bare Cu(111) surface, ordered monolayer of the phosphonic acid C11H26NO3P (R-PO(OH)2 → RPO3H* + ½ H2, R = 11-aminoundecyl), 4.55 molecules per nm², 1 per cell / optB88-vdW on rev-vdW-DF2 geometries (remark: this kind of calculation missed its lab check; such changes were mostly too negative; noisy by about 0.05 eV) / change in work function after coating (Δφ) -0.41 eV
hexagonal ZnO (P63mc) with La substituting for 2.78% of the Zn atoms (1.2×10²¹ cm⁻³), periodic array of neutral dopants, at the undoped r2SCAN lattice, no spin-orbit coupling / TASK on r2SCAN geometries (remark: not checked against measurements) / impurity potential seen by electrons 1.05 eV from EC at a crystal momentum transfer of 0.60 Å⁻¹ (rms matrix element × V_cell) 57 eV Å³
Mo in Im-3m, No. 229, unsupported (110) film with a thickness of 1.78 nm, made, 8 atomic layers, with 7.1 N atoms/nm² adsorbed in an ordered layer on the top face / DFT-r2SCAN / geometry-optimised interlayer separation (layers 1 and 2 from the top) 2.229 Å / geometry-optimised interlayer separation (layers 2 and 3 from the top) 2.236 Å / geometry-optimised interlayer separation (layers 3 and 4 from the top) 2.230 Å
gas-phase dissociative ionization e⁻ + Mo(MeCp)(CO)(NO) → Mo(MeCp)(CO)⁺ + NO + 2 e⁻ / B2GP-PLYP-D3(BJ)//ωB97X-D3(BJ) (remark: not checked against measurements) / thermodynamic energy threshold E_thr at 0 K 10.26 eV
GeAsSe in Pnna, interstitial Fe, with the pure elements as reservoirs / rev-vdW-DF2 with HSE06 band edges (remark: a lower state may be missing; not checked against measurements) / defect formation energy with EF halfway between the VBM and CBM 1.37 eV / q minimizing the formation energy E_f(q) at EF = Eg/2 above the VBM 1 e
one Na atom on substrate-free graphene with a complex of one C vacancy and 3 N substitutionals on its rim sites / HSE06+rVV10 on r2SCAN+rVV10 geometries (remark: not checked against measurements) / ΔE‡ for passage through the sheet, relative to the landing site 4.59 eV
an isolated pair of neutral Y and Rh atoms, lowest electronic state found, classical scattering by the repulsive part of the potential, by centre-of-mass energy / scalar-relativistic PBE0 (remark: not checked against measurements) / momentum-transport cross section for collisions at 100 eV 4.44 Å² / momentum-transport cross section for collisions at 300 eV 2.99 Å² / momentum-transport cross section for collisions at 1000 eV 1.74 Å² / momentum-transport cross section for collisions at 3000 eV 0.914 Å²
reaction SiClCH3* → SiCH3* + Cl* on Si-terminated ZrSi2(021) (axes c < a < b) / rev-vdW-DF2 (remark: not checked against measurements) / reaction energy at infinite separation of the adsorbed species -0.75 eV
gas-phase reaction ZrCpH3 → ZrCpH2 + H / r2SCAN-D4//PBE0-D3(BJ) (remark: not checked against measurements) / enthalpy of bond dissociation at 298 K 298.0 kJ/mol
aqueous [AuBr3(H2O)] complex, square planar, singlet / ωB97M-V/SMD//B3LYP-D4 with no outer waters / smallest Wiberg bond order among the Au–Br bonds 0.45 / largest Wiberg index of any bond between gold and bromine 0.64 / Au–O(water) Wiberg bond order 0.22
vacancy-compensated Nd-doped Pca2₁ HfO2, Nd on 18.8% of cation sites and vacancies on 4.69% of O sites, stress-free, one quasi-random Hf26Nd6O61 cell, single domain, axis 1 the long one and 3 along the polarization as counted from fluorite / r2SCAN+rVV10 (remark: not checked against measurements; the polar phase is strongly distorted) / piezoelectric modulus d33 -1.6 pm/V / piezoelectric modulus d31 -1.6 pm/V / piezoelectric modulus d32 -0.5 pm/V / piezoelectric modulus d15 1.7 pm/V / piezoelectric modulus d24 5.3 pm/V / thin-film piezoelectric coefficient d33,f along c, substrate-clamped -2.32 pm/V
GaN, Si_Ga–V_Ga center, charge +1, spin 3/2, about C1 symmetry, nucleus: N with 3 Ga at 1.92 to 1.94 Å, 3.6 Å from the atom with the most spin, mean of 2 alike / r2SCAN on HSE06 geometries (remark: a state with opposed spins is lower; the ground state is unsure; in a test radical the isotropic part was over 25% off the all-electron value) / isotropic hyperfine parameter A_iso of ¹⁴N 20.0 MHz / ¹⁴N anisotropic hyperfine constant b (A∥ = a + 2b) 12.6 MHz
gas-phase dissociation Ta(NtBu)F3⁻ → TaF3 + NtBu⁻ / ωB97M-V//ωB97X-D3(BJ) (remark: not checked against measurements) / dissociation energy (T = 0 K) 6.12 eV
Si in Fd-3m, No. 227, PKA on the Si sublattice, bonded to 4 Si, 144-atom cell at 0 K, kicked along [0.78 0.26 1], 25° from pointing at a bonded neighbour, on a line that passes 0.9 Å from the Si atom 3.7 Å ahead, one trajectory after a recoil of 20.6 eV / r2SCAN molecular dynamics / PKA displacement magnitude Δr(t = 3.82 fs) 0.45 Å / PKA displacement magnitude Δr(t = 4.81 fs) 0.56 Å / PKA displacement magnitude Δr(t = 8.03 fs) 0.89 Å / PKA displacement magnitude Δr(t = 12.1 fs) 1.19 Å / PKA displacement magnitude Δr(t = 16.85 fs) 1.46 Å / PKA displacement magnitude Δr(t = 24.37 fs) 1.85 Å
c-BN, Si_B, charge +1, atom: B with 4 N at 1.54 to 1.57 Å, 2.6 Å from the defect / DFT-r2SCAN / B Bader charge q (ground state) 2.20 e / B Bader charge variation ΔQ with respect to the perfect lattice 0.01 e
amorphous HfO2 with 6.7 OH/nm², reaction O-H* + HfCp2Me2 → O-Hf(C5H5)Me2* + CpH (HfCp2Me2 = bis(cyclopentadienyl)dimethylhafnium), 1.19 nm² cell / HSE06-D3(BJ)//r2SCAN+rVV10 (remark: r2SCAN+rVV10 missed its lab check on barriers; one patch of a glass that a learned potential made) / ETS − EIS, with the adsorbed state as initial state (IS) 1.37 eV / apparent barrier (transition state vs. separated reactants) -0.14 eV
amorphous multicomponent oxide with In, Ga and Zn cations in a mole ratio of 2:2:1, In atom (with a share of the trapped electrons; neighbours O at 2.18, 2.19, 2.22, 2.23 and 2.37 Å; nearest metal In at 2.79 Å; 2.87 Å from the defect) at interstitial H (charge -1; as a hydroxyl; nearest metals Zn at 2.4 Å, Zn at 2.5 Å, In at 2.8 Å, In at 2.9 Å and In at 2.9 Å) / LAK ΔSCF on r2SCAN geometries (remark: not checked against measurements; a learned potential made the glass; metals trap two of the electrons, and in HSE06 such forms are almost never as stable as charge +1; includes a lasting rearrangement of the glass; without the cell's charged background, about 0.2 eV higher per unit of positive charge) / core-electron binding energy shift ΔCEBE of In 3d from the In mean in the defect-free film -0.50 eV
C2H5 + O → CH3CH + OH reaction with all species adsorbed on Ir(211) / rev-vdW-DF2 / C-H bond length in the transition state (breaking bond) 1.34 Å / length of the forming H-O bond in the transition state 1.26 Å / rigid-slab imaginary frequency at the first-order saddle point, given as a positive number 1470 cm^-1 / net charge on the adsorbate at the saddle point (Bader partitioning) -0.55 e / zero-point energy correction to the forward activation energy -0.12 eV
amorphous multicomponent oxide with In, Ga and Zn cations in a mole ratio of 10:1:1, 60 In atoms, defect-free, quenched sample 4 / r2SCAN with semicore states (remark: such values missed their lab check, which had only other elements; a learned potential made the glass) / site-averaged absolute value of C_Q for ¹¹⁵In (all In sites) 218 MHz / average absolute ¹¹⁵In NQCC (C_Q) across the 28 sites bonded to 5 O atoms 237 MHz / average absolute ¹¹⁵In NQCC (C_Q) across the 29 sites bonded to 6 O atoms 200 MHz
ZnSe, Be_Zn, neutral / HSE06 (partly with r2SCAN force constants) + T-matrix and Boltzmann transport (remark: the same calculation in r2SCAN missed its lab check; a lower structure may have been missed; this charge state may not be the stable one) / 300 K lattice thermal conductivity at a defect density of 1E17 cm-3 17.5 W m⁻¹ K⁻¹ / kL (300 K, defect conc. 1e18 cm⁻³) 17.5 W m⁻¹ K⁻¹ / phonon contribution to the thermal conductivity at 300 K with 1 × 10¹⁹ defects per cm³ 17.1 W m⁻¹ K⁻¹ / lattice thermal conductivity (LTC) with 1 × 10^20 defects/cm^3 at T = 300 K 14.9 W m⁻¹ K⁻¹ / lattice thermal conductivity κL (300 K, 1e21 defects/cm³) 9.03 W m⁻¹ K⁻¹
gas-phase addition of H2 to OsO4 to form OsH(O)3(OH) / PBE0-D3(BJ)//ωB97X-D3(BJ) (remark: not checked against measurements) / enthalpy of activation at 298 K (singlet pathway, from separated reactants) 214.1 kJ/mol
Ir(CH2CHCH2)2* → Ir(CH2CHCH2)* + CH2CHCH2* on Al/Ir-terminated IrAl(110) / RPBE//rev-vdW-DF2 (remark: this method puts whole depositions too far uphill; a bond is so stretched that an adsorbate may be little more than its pieces) / reaction energy at infinite separation of the adsorbed species -0.54 eV
amorphous SiO2 with a surface OH density of 4.1 nm⁻², etch step (*O)SiCl3 + HCl(g) + H2O(g) → *OH + H2O(g) + SiCl4(g) (HCl breaking the last Si-O back bond, with H2O as the proton's relay; once the site has reacted with 2 HCl), at the Si that starts bonded to O at 1.61, Cl at 2.01, Cl at 2.03 and Cl at 2.04 Å, whose 1.61 Å bond breaks, 1.45 nm² cell / transition-state theory on rev-vdW-DF2//r2SCAN+rVV10 (remark: r2SCAN+rVV10 missed its lab check on barriers; a proton is already shared or passed in the adsorbed state; one patch of a glass that a learned potential made; one site of one small amorphous model; the products lie above the transition state; the surface is metastable, as it has a lower form) / log10 of the forward rate constant (s⁻¹) at 25 °C, starting from the adsorbed reactant -9.8 / log10 of the forward rate constant (s⁻¹) at 250 °C, starting from the adsorbed reactant -0.4 / log10 of the forward rate constant (s⁻¹) at 600 °C, starting from the adsorbed reactant 4.6
asymmetric 35.4° grain boundary (1 -4 1)/(-11 -4 5) (Σ27) in CsCl-type NiAl / PBEsol + Landauer transport (remark: the same calculation in r2SCAN missed its lab check on pure metals' clean boundaries) / area-specific resistance 0.668 fΩ m² / electron reflection coefficient R (mean), (1 -4 1) side incidence 39.8 % / electron reflection coefficient R (mean), (-11 -4 5) side incidence 41.3 % / Landauer conductance per unit area 0.6064 ×10¹⁵ S/m²